First-principles data

Within HSE, the Mn–Ge complex (Mn_Ga–Ge_Ga) in hexagonal GaN (charge +1, spin 2, about C1 symmetry, nucleus: Ga with 4 N at 1.93 to 1.97 Å, 3.18 Å from the atom with the most spin) (remark: the isotropic part lacks core polarization) is found to have a smallest-magnitude principal value of the ⁶⁹Ga hyperfine tensor of 16.4 MHz, a ⁶⁹Ga principal hyperfine coupling constant (second largest in magnitude) of 16.8 MHz and a ⁶⁹Ga A-tensor eigenvalue of largest magnitude of 20.2 MHz.